With optB88-vdW, we obtain for NbSi2Ti in Immm, no. 71 a N(E) within ~0.2 eV of EF of 0.485 states/eV per atom and a mean carrier speed at the Fermi energy of 5.250 10⁵ m/s. Calculations on an atomically thin sheet of In2SSe with PBE (remark: doubtful) yield an ionisation energy of 5.6 eV. With r2SCAN+rVV10, we obtain for NaSb in P21/c, no. 14 ((100) in-plane biaxial strain of -0.8%) an orientationally averaged effective hole mass (harmonic average) of 0.730 m0. With LDA, we obtain for Al2GaMn2Si in P4mm, no. 99 a calculated energy gap of 0.0 eV. Calculations on AlIn2O6Sc in R3, no. 146 with SevenNet-l3i5 (machine-learned potential) yield a ΔHf of -2.4 eV atom⁻¹. With PBE, we obtain for InLaO4Pd in I4mm, no. 107 (external pressure of 4 GPa) an a of 3.969 angstrom, a unit-cell parameter c of 11.94 angstrom, a mass density of 7.486 g/cm^3, a mean nearest-neighbour distance of 2.155 angstrom, a shortest In nearest-neighbour distance of 2.228 angstrom and a longest In bond length in the first coordination shell of 2.228 angstrom. With PBEsol, we obtain for Al4MgO8Zn in F-43m, no. 216 a calculated minimum direct band gap of 4.220 eV. Calculations on C4Nb3Ta3Ti2 in P3m1, no. 156 (uniaxial strain ∥ [0001]: -0.5%) with r2SCAN yield a mean transverse strain ε_trans of 0.087 %. Calculations on cubic BiRb3 (uniaxial strain ∥ [111]: +0.75%) with HSEsol yield a calculated energy gap of 0.5 eV. With PBE, we obtain for KLaO6Zr2 in Amm2, no. 38 (same cell size and shape as KLaTi2O6) a mean nearest-neighbour distance of 2.096 angstrom and an average Zr-site bond length (6 nearest neighbors) of 1.996 angstrom. Calculations on CdIn2O6Sn in P-6m2, no. 187 with PBE+D3(BJ) yield a volume of 14 Å³/atom. With PBE, we obtain for TiTe in F-43m (remark: doubtful) a largest local magnetic moment (spin contribution) of 1.340 μ_B. Calculations on a sheet of Ca2CuO2Br2 (+0.8% biaxial strain in its plane) with r2SCAN yield a lowest ω_opt(Γ) (< 0 if imaginary) of 55.80 1/cm. With PBE, we obtain for HfSi6Ta2 in C222, no. 21 an a of 4.869 angstrom, a b lattice parameter of 8.374 angstrom, a unit-cell parameter c of 6.677 angstrom, a mass density of 8.648 g/cm^3, a mean nearest-neighbour distance of 2.604 angstrom and a shortest Si nearest-neighbour distance of 2.576 angstrom. With PET-OMat-S (machine-learned potential), we obtain for hexagonal nickel(II) selenide in P63/mmc, no. 194 a lowest ω_opt(Γ) (< 0 if imaginary) of 101.0 1/cm. Calculations on AlFeLa2O6 in P4/mmm, no. 123 (external pressure of 6 GPa) with PET-OMat-S (machine-learned potential) yield a volume of 11 Å³/atom. With LDA, we obtain for SSeTi2 in Pmc21, no. 26 a N(E) within ~0.2 eV of EF of 0.534 states/eV per atom. With PBE, we obtain for vacancy-ordered double perovskite rubidium hafnium chloride in Fm-3m, no. 225 a Hill-averaged Poisson ratio of 0.282, a polycrystalline longitudinal elastic wave velocity vl of 2.248 km/s, a transverse sound velocity vt of the polycrystalline aggregate of 1.238 km/s and a Debye temperature (elastic) of 130.3 K. With PET-OMat-S (machine-learned potential), we obtain for Rb6MnO4 in P63mc (remark: not the ground state) an elastic stiffness coefficient c44 of 9.41 GPa, a Hill-averaged Poisson ratio of 0.301, a polycrystalline longitudinal elastic wave velocity vl of 3.089 km/s, a transverse sound velocity vt of the polycrystalline aggregate of 1.648 km/s and a Debye temperature (elastic) of 192.7 K. With GFN1-xTB (tight binding), we obtain for MoRu9 in P-6m2 (-1% biaxial strain in the (0001) plane) a volume of 14 Å³/atom. Calculations on Cu2Ga2S3Se in C2, no. 5 with PBEsol yield an electron effective mass of 0.09 m0. Calculations on β-gallium(II) sulfide ((0001) in-plane biaxial strain of -0.75%) with MACE-MPA-0+D3(BJ) (machine-learned potential) yield a lowest ω_opt(Γ) (< 0 if imaginary) of 24.69 1/cm. When BN (hexagonal, P63/mmc) is measured, the band gap is 6.4 eV (approximate). Calculations on w-boron nitride in P63mc, no. 186 with HSE06 yield a calculated energy gap of 6.5 eV. Calculations on Al2As2GaSb in P3m1, no. 156 with PET-OMat-S (machine-learned potential) yield a volume of 26 Å³/atom.